Simulation summary

gas-phase dissociative ionization e⁻ + HfCl3(NHtBu) → HfCl3 + NHtBu⁺ (rearranged) + 2 e⁻
functional: ωB97M-V//ωB97X-D3(BJ)
remark: not checked against measurements
0 K thermochemical threshold energy: 9.48 eV

gas-phase ion-pair formation e⁻ + V(O)Me → VO⁺ + CH3⁻ + e⁻
functional: r²SCAN-D4//ωB97X-D3(BJ)
remark: not checked against measurements
0 K thermochemical threshold energy: 9.92 eV

process MnOCl2(g) + e⁻ → MnOCl(g) + Cl⁺(g) + 2e⁻
functional: CCSD(T)//ωB97X-D3(BJ)
remark: not checked against measurements; some of this molecule's thresholds have a large triples correction; spin-contaminated
0 K thermochemical threshold energy: 15.84 eV

electron-impact fragmentation of SbCl3(PH3) gas into the cation SbCl2(PH3)⁺ and the atomic anion Cl⁻
functional: ωB97M-V//ωB97X-D3(BJ)
remark: not checked against measurements
0 K thermochemical threshold energy: 6.62 eV

process CrO2F(g) + e⁻ → CrO2(g) + F⁺(g) + 2e⁻
functional: B2GP-PLYP-D3(BJ)//ωB97X-D3(BJ)
remark: not checked against measurements; the double hybrid and the other functionals disagree; spin-contaminated
0 K thermochemical threshold energy: 20.70 eV

dissociative electron attachment to gas-phase SiFClBr2 yielding Cl⁻ and SiFBr2
functional: PBE0-D3(BJ)//ωB97X-D3(BJ)
remark: not checked against measurements
0 K thermochemical threshold energy: 1.04 eV

the gas-phase dissociative ionization e⁻ + Ru(C2H4)(CO)2 → Ru(C2H4)(CO) + CO⁺ + 2 e⁻
functional: B2GP-PLYP-D3(BJ)//ωB97X-D3(BJ)
remark: not checked against measurements; a ground state's spin is unsure
0 K thermochemical threshold energy: 16.04 eV

the gas-phase ion-pair formation e⁻ + SnF3(NH2) → SnF3⁻ + NH2⁺ + e⁻
functional: CCSD(T)//ωB97X-D3(BJ)
remark: not checked against measurements
0 K thermochemical threshold energy: 10.17 eV

process e⁻ + ReO3(NH2) → ReO3 + NH2⁻ (dissociative attachment, gas phase)
functional: PBE0-D3(BJ)//ωB97X-D3(BJ)
remark: not checked against measurements
0 K thermochemical threshold energy: 3.47 eV

gas-phase dissociative electron attachment e⁻ + tBu → Me2C=CH2 + H⁻, parent molecule: tert-butyl radical
functional: CCSD(T)//ωB97X-D3(BJ)
remark: not checked against measurements
0 K thermochemical threshold energy: 0.76 eV

gas-phase dissociative electron attachment e⁻ + NsBu2 → CH3CH2CH(CH3)N⁻ + CH3CHCH2CH3, parent molecule: di-sec-butylaminyl radical
functional: B2GP-PLYP-D3(BJ)//ωB97X-D3(BJ)
remark: not checked against measurements
0 K thermochemical threshold energy: 2.79 eV

process GeClBr3(g) + e⁻ → GeClBr2(g) + Br⁺(g) + 2e⁻
functional: B2GP-PLYP-D3(BJ)//ωB97X-D3(BJ)
remark: not checked against measurements
0 K thermochemical threshold energy: 14.78 eV